First-principles data

* Sr6Rh2Ag in P-31m, (10-11) surface plane, 9.5 Å thick layer: r2SCAN density of states within about 0.2 eV of the Fermi level 0.601 states/eV per atom
* TaV4Ga3 in Immm, (010) surface, 10.3 Å film: PBEsol density of states within about 0.2 eV of the Fermi level 0.911 states/eV per atom